Calculated properties

Formula & Symmetry & System & Method & Remark & Result \\
\hline
fcc Pd & - & - & vdW-DF3-opt1 & - & average DOS within approximately ±0.2 eV of the Fermi level 2.294 states/eV per atom; Fermi-surface average of v$_{F}$ 2.853 10⁵ m/s \\
VO2 & Fmm2 & on the lattice of TaO2 & r2SCAN+D3(BJ) & - & average DOS within approximately ±0.2 eV of the Fermi level 0.178 states/eV per atom; Fermi-surface average of v$_{F}$ 3.141 10⁵ m/s; spin polarisation near the Fermi level 95.41 %; largest on-site spin moment 0.956 μ_B \\
IrTa$_{9}$ & C2/m, No. 12 & uniaxially strained by +2% along [010] & GGA-PBEsol & - & average DOS within approximately ±0.2 eV of the Fermi level 0.892 states/eV per atom; E$_{strained}$ − E$_{unstrained}$ 4.034 meV atom⁻¹; applied uniaxial stress (σ > 0 for tension) 3.870 GPa \\
Al$_{2}$CuNi$_{3}$ & P3m1, No. 156 & (11$\bar{2}$0) biaxial strain, ε$_{∥}$ = +2.4%, ε$_{⊥}$ = 0 & GGA-PBEsol & - & average DOS within approximately ±0.2 eV of the Fermi level 0.767 states/eV per atom; E$_{strained}$ − E$_{unstrained}$ 15.28 meV atom⁻¹; mean biaxial stress (tension positive) 8.177 GPa \\
AlAu$_{4}$Zn$_{2}$ & I4/mmm, No. 139 & (001) plane strained biaxially by +0.8% & GGA-PBEsol & - & average DOS within approximately ±0.2 eV of the Fermi level 0.291 states/eV per atom; mean biaxial stress (tension positive) 0.415 GPa \\
Nb6MnAl & Pm-3 & - & HISS & - & average DOS within approximately ±0.2 eV of the Fermi level 0.387 states/eV per atom \\
FeSe & P6$_{3}$/mmc, No. 194 & - & DFT-LDA & not the ground state & average DOS within approximately ±0.2 eV of the Fermi level 1.222 states/eV per atom; Fermi-surface average of v$_{F}$ 3.091 10⁵ m/s; spin polarisation near the Fermi level -46.95 %; largest on-site spin moment 2.200 μ_B \\
CoNiSc$_{6}$ & Pmmm, No. 47 & uniaxially strained by -2.4% along [010] & GGA-PBEsol & - & average DOS within approximately ±0.2 eV of the Fermi level 1.489 states/eV per atom; spin polarisation near the Fermi level 1.15 %; largest on-site spin moment 0.053 μ_B; E$_{strained}$ − E$_{unstrained}$ 3.216 meV atom⁻¹; applied uniaxial stress (σ > 0 for tension) -1.996 GPa \\